DFT results

When the O-on-Cl defect in suspended monolayer β-ZrNCl is calculated with dielectric-dependent range-separated hybrid r²SCAN, the lowest-energy charge state for a mid-gap Fermi level is -1 e, the most positive stable charge state is 2 e and the lowest stable charge state is -1 e.

We ran r²SCAN+rVV10 on SiH4 on the chlorinated rutile TiO2(110) surface carrying 2.6 terminal and 2.6 bridging Cl atoms per nm² (non-dissociative adsorption, θ = 0.87 nm⁻²) (remark: at best metastable, as a reacted form is lower in r2SCAN+rVV10) and found that its closest bonding distance of adsorbate H to surface Ti is 2.19 Å and its largest Δr(Si–H) upon adsorption is 0.019 Å.

When the reactant complex of the gas-phase abstraction Ru(chd)(CO)3 + CH3 → Ru(cyclo[CH2CHCHCHCHCH])(CO)3 + CH4 (doublet; chd: 1,3-cyclohexadiene) is calculated with PBE0-D3(BJ)//ωB97X-D3(BJ) (remark: not checked against measurements), the H_rel (298 K, separated reactants as zero) is -3.0 kJ/mol.

We ran HSE06 on r²SCAN+rVV10 geometries on P42/nmc-phase ZrO2 with 6.25% Ge cation substitution and uncompensated vacancies on 1.56% of the O sites (unstressed, disorder represented by a single Zr30Ge2O63 quasirandom cell) (remark: not checked against measurements) and found that its calculated bandgap energy (counting any defect levels) is 3.95 eV.

When interstitial H near the interface of SiO2 on Si0.75Ge0.25(001) strained to Si (5.6 Å into the amorphous SiO2 from interface 1, bonded to 1 O at charge +1, bonded to 1 Si at charge -1) is calculated with TASK (remark: one site in one model; its depth differs with its charge; the same calculation in HSE06 missed its lab check), the ε(+1/-1) − E_VBM, Si0.75Ge0.25 is 0.21 eV.

We ran transition-state theory on r²SCAN+rVV10 on the reaction CHO2* → CHO* + O* at a full inhibitor layer of HCOOH (bound by HCOOH → CHO2* + ½ H2; 7.2 per nm²) on clean molybdenum (110) surface (1.54 nm² surface unit cell) (remark: this method missed its lab check on layers' densities and losses; with estimated vibrations) and found that its forward Arrhenius parameter lg(A/s⁻¹) at 250 °C is 13.1 and its base-10 logarithm of the forward rate constant in s⁻¹ at 250 °C is -2.9.

When monoclinic (P21/c) ZrO2 with Ti on 6.25% of the cation sites (clamped to the polar phase's (001) plane at -3% biaxial strain, in its own lowest orientation, one quasi-random Zr30Ti2O64 cell) is calculated with LDA (remark: not checked against measurements), the average low-frequency dielectric constant at constant strain is 19.3, the out-of-plane static dielectric constant (constant strain, long axis parallel to the film normal, twofold axis perpendicular to it) is 16.1, the mean optical dielectric constant is 5.48, the smallest principal static relative permittivity, strain-clamped is 15.9, the middle principal static relative permittivity at fixed strain is 20.3 and the maximum principal static dielectric constant, strain-clamped is 21.7.

When a C atom (bonded to 3 H and Si; C-Si 1.88 Å) of intact adsorbed SiMe2(NMe2)2 on bare α-Al2O3(0001) (coverage 0.73 per nm²) is calculated with HSE06 ΔSCF on r²SCAN+rVV10 geometries (remark: not checked against measurements; at best metastable, as a reacted form is lower), the change in C 1s binding energy from that of C bonded to one Si and 3 H in bis(dimethylamino)dimethylsilane vapour is 0.81 eV.